Calculated properties

hexagonal cobalt boride CoB (space group P6₃/mmc) / r2SCAN meta-GGA / e-ph resistivity at room temperature (I ∥ ab) 8.183 μΩ cm / phonon-limited resistivity along the c axis at room temperature 4.464 μΩ cm / electron-phonon coupling strength λ 0.116 / electron mean free path λ (300 K) 24.75 nm [experiment: CoB (Pnma): resistivity 76 μΩ cm (298 K)]
LuO (space group P63/mmc), on the lattice of ScO / GGA-PBEsol / e-ph resistivity at room temperature (I ∥ ab) 25.11 μΩ cm / phonon-limited resistivity along the c axis at room temperature 6.442 μΩ cm / electron-phonon coupling strength λ 0.298 / electron mean free path λ (300 K) 10.15 nm
trigonal As2 Lu3 S1 (space group P3̄m1) / r2SCAN meta-GGA / e-ph resistivity at room temperature (I ∥ ab) 17.91 μΩ cm / phonon-limited resistivity along the c axis at room temperature 19.49 μΩ cm / electron-phonon coupling strength λ 0.271 / electron mean free path λ (300 K) 11.49 nm
hexagonal titanium zirconium nitride TiZr₂N₃ (space group P6₃/mmc) / GGA-PBEsol / e-ph resistivity at room temperature (I ∥ ab) 36.69 μΩ cm / phonon-limited resistivity along the c axis at room temperature 19.76 μΩ cm / electron-phonon coupling strength λ 0.937 / electron mean free path λ (300 K) 4.129 nm
rhombohedral tantalum titanium germanide Ta₂Ti₃Ge (space group R3̄m), on the lattice of Ta2V3Ge / GGA-PBEsol (remark: doubtful) / e-ph resistivity at room temperature (I ∥ ab) 169.6 μΩ cm / phonon-limited resistivity along the c axis at room temperature 157.2 μΩ cm / electron-phonon coupling strength λ 1.639 / electron mean free path λ (300 K) 0.756 nm
VB3 (space group R-3m), on the lattice of WB3 / r2SCAN meta-GGA / e-ph resistivity at room temperature (I ∥ ab) 48.65 μΩ cm / phonon-limited resistivity along the c axis at room temperature 44.28 μΩ cm / electron-phonon coupling strength λ 0.778 / electron mean free path λ (300 K) 2.777 nm
rhombohedral V₄Ta intermetallic (space group R3̄m) / r2SCAN meta-GGA (remark: doubtful) / e-ph resistivity at room temperature (I ∥ ab) 47.99 μΩ cm / phonon-limited resistivity along the c axis at room temperature 47.55 μΩ cm / electron-phonon coupling strength λ 1.581 / electron mean free path λ (300 K) 1.244 nm
tetragonal zirconium tantalum carbide ZrTaC₂ (space group P4mm) / r2SCAN meta-GGA / e-ph resistivity at room temperature (I ∥ ab) 35.87 μΩ cm / phonon-limited resistivity along the c axis at room temperature 20.75 μΩ cm / electron-phonon coupling strength λ 0.837 / electron mean free path λ (300 K) 4.601 nm
tetragonal yttrium gallium nitride Y₄Ga₂N (space group I4/mmm) / r2SCAN meta-GGA / e-ph resistivity at room temperature (I ∥ ab) 69.98 μΩ cm / phonon-limited resistivity along the c axis at room temperature 111.1 μΩ cm / electron-phonon coupling strength λ 0.324 / electron mean free path λ (300 K) 4.671 nm
trigonal Sr₃YAl₈ intermetallic (space group P3m1), on the lattice of Ca3YAl8 / GGA-PBEsol / e-ph resistivity at room temperature (I ∥ ab) 28.77 μΩ cm / phonon-limited resistivity along the c axis at room temperature 27.50 μΩ cm / electron-phonon coupling strength λ 0.383 / electron mean free path λ (300 K) 6.358 nm
tetragonal HfScCu intermetallic (space group I4mm) / GGA-PBEsol (remark: doubtful) / e-ph resistivity at room temperature (I ∥ ab) 80.53 μΩ cm / phonon-limited resistivity along the c axis at room temperature 274.8 μΩ cm / electron-phonon coupling strength λ 1.195 / electron mean free path λ (300 K) 1.158 nm
tetragonal calcium titanium copper germanide CaTiCu₂Ge (space group I4̄m2), on the lattice of CaTiIr2Ge / GGA-PBEsol (remark: doubtful) / e-ph resistivity at room temperature (I ∥ ab) 70.41 μΩ cm / phonon-limited resistivity along the c axis at room temperature 210.3 μΩ cm / electron-phonon coupling strength λ 0.280 / electron mean free path λ (300 K) 4.125 nm
trigonal tantalum tungsten molybdenum nitride TaWMo₂N₄ (space group P3̄m1), at 3 GPa / GGA-PBEsol / e-ph resistivity at room temperature (I ∥ ab) 10.46 μΩ cm / phonon-limited resistivity along the c axis at room temperature 46.50 μΩ cm / electron-phonon coupling strength λ 0.610 / electron mean free path λ (300 K) 6.288 nm
tetragonal TaPt intermetallic (space group P4/mmm) / r2SCAN meta-GGA / e-ph resistivity at room temperature (I ∥ ab) 10.14 μΩ cm / phonon-limited resistivity along the c axis at room temperature 9.593 μΩ cm / electron-phonon coupling strength λ 0.333 / electron mean free path λ (300 K) 10.11 nm
trigonal niobium vanadium zinc carbide Nb₃VZn₂C₂ (space group P3m1) / GGA-PBEsol (remark: doubtful) / e-ph resistivity at room temperature (I ∥ ab) 70.31 μΩ cm / phonon-limited resistivity along the c axis at room temperature 86.66 μΩ cm / electron-phonon coupling strength λ 0.386 / electron mean free path λ (300 K) 4.875 nm
tetragonal CaLaZn intermetallic (space group I4mm) / r2SCAN meta-GGA / e-ph resistivity at room temperature (I ∥ ab) 78.58 μΩ cm / phonon-limited resistivity along the c axis at room temperature 316.3 μΩ cm / electron-phonon coupling strength λ 0.682 / electron mean free path λ (300 K) 2.378 nm